First-principles data

a Se vacancy with added N near the interface of amorphous HfO2 on monolayer WSe2, 1.6 Å into the monolayer WSe2 from interface 1; HSE06+D3(BJ) (remark: one site in one model; one charge is only metastable; this method missed its lab check); CTL (+1/0) referenced to the VBM of single-layer WSe2: -0.15 eV